Calculated properties

formula  case  method  remark  result
4H-SiC  C–Mg complex (C_i–Mg_Si), on the quasi-cubic site of Si, net spin 1 μB at charge -1 and 0 μB at charge -2  HISS + one-dimensional multiphonon theory with HSE06 coupling  such values missed their lab check badly, and real capture can be far faster  direct MPE electron capture cross section at 300 K (initial charge -1) 4.8e-17 cm²
alpha-Al2O3  vacancy–Ge complex (Vac_O–Ge_Al), net spin 1 μB at charge +2 and 0 μB at charge +1  r2SCAN + one-dimensional multiphonon theory with HSE06 coupling  one charge is never the lowest (negative U); depends on where the coupling is taken; such values missed their lab check badly, and real capture can be far faster  σp (direct multiphonon, 300 K, q = +1) 1.2e-18 cm²